r2SCAN predicts that Ca2SiTe4 [No. 11] (remark: doubtful) has an electron effective mass of 0.44 mₑ.
LDA gives TiNBr [No. 166] (+0.75% biaxial strain parallel to (0001)) an electron effective mass of 1.36 mₑ.
r2SCAN+rVV10 gives wurtzite BeO [No. 186] (ε_[1-100] = -3.6%, uniaxial) an electron effective mass of 0.60 mₑ.
HSE06 predicts that CaTlInPbI6 [No. 146] has an electron effective mass of 0.72 mₑ.
MGGAC predicts that AlAsO4 [C2] has an electron effective mass of 0.74 mₑ.
rev-vdW-DF2 predicts that BiNSe2F6 [Cmmm] (remark: doubtful: two programs disagree under rev-vdW-DF2) has an electron effective mass of 1.70 mₑ.
rVV10 predicts that C4H20Cl6Ir2O6 [P-1] (+1.5% uniaxial strain along [100]) (remark: doubtful) has an electron effective mass of 3.58 mₑ.
PBEsol gives La2Zr2O7 [No. 12] (-1.5% biaxial strain parallel to (001)) an electron effective mass of 0.54 mₑ.
r2SCAN+rVV10 predicts that CTe2 [Pbcn] (remark: doubtful) has an electron effective mass of 0.66 mₑ.
rVV10 gives ordered In0.5Al1.5S0.5Te2.5 [No. 8] (remark: doubtful) an electron effective mass of 0.31 mₑ.
rVV10 predicts that C16H12N8Se2 [No. 2] (1.5 GPa) (remark: doubtful) has an electron effective mass of 5.28 mₑ.
PBEsol gives wurtzite GaP [No. 186] (strained +2.25% in shear between [1-100] and [11-20]) (remark: doubtful) an electron effective mass of 0.32 mₑ. In the lab, unstrained GaP (F-43m) shows an electron mass of 0.35 m_e (298 K).
GLLB-SC predicts that TiRuAl2 [No. 216] (+2.25% biaxial strain parallel to (111)) has an electron effective mass of 0.43 mₑ.
rVV10 predicts that C14H8Fe2N6O4S4 [No. 2] (6 GPa) (remark: doubtful: the cell isn't fully relaxed) has an electron effective mass of 4.76 mₑ.
r2SCAN+rVV10 gives WPbO4 [P213] an electron effective mass of 2.99 mₑ.
r2SCAN predicts that Cs2InBiBr6 [Fm-3m] (+1% biaxial strain in the (001) plane) has an electron effective mass of 0.18 mₑ.
HSE06 predicts that ordered In0.4Al0.6As0.2P0.8 [No. 160] (-1.6% biaxial strain parallel to (0001)) has an electron effective mass of 0.33 mₑ.
vdW-DF2 predicts that BaPb3O4 [No. 65] (remark: doubtful) has an electron effective mass of 0.23 mₑ.
SCAN predicts that Cd3ZnTe4 [P-43m] has an electron effective mass of 0.08 mₑ.
LDA gives Y2Si2S7 [No. 12] an electron effective mass of 0.40 mₑ.
PBEsol gives SrPtH4 [No. 71] (strained +1.12% in shear between [001] and [100]) an electron effective mass of 0.26 mₑ.
HSE06 predicts that Ca2TeF2 [P-3m1] has an electron effective mass of 0.53 mₑ.
rev-vdW-DF2 gives ScAl6BN8 [No. 156] an electron effective mass of 1.17 mₑ.
optB88-vdW predicts that RbAlSe2O8 [P-3m1] (at 16 GPa) has an electron effective mass of 0.55 mₑ.
rev-vdW-DF2 gives GaI2 [No. 8] an electron effective mass of 0.85 mₑ.
PBEsol gives In5GaAlP7 [No. 160] an electron effective mass of 0.09 mₑ.
r2SCAN predicts that B2CSe [I-42d] (on the lattice of B2CS) has an electron effective mass of 0.31 mₑ.
PBEsol gives N-Nb2O5 an electron effective mass of 0.63 mₑ. Measurements on Nb2O5 (phase not stated) find an electron mass of 3 m_e (density-of-states).
TASK predicts that ZnTe [P6422] (at 6 GPa) has an electron effective mass of 0.24 mₑ. Measurements on ZnTe (F-43m) at ambient pressure find an electron mass of 0.124 m_e.
SG4 predicts that β-TeO3 ([0001] axis strained by -2.4%, remaining dimensions unchanged) has an electron effective mass of 0.49 mₑ.
LDA gives Sr2CaZr3O9 [No. 6] an electron effective mass of 0.72 mₑ.
PBEsol gives ordered Mg0.8Hg0.2S0.4Te0.6 [No. 8] an electron effective mass of 0.18 mₑ.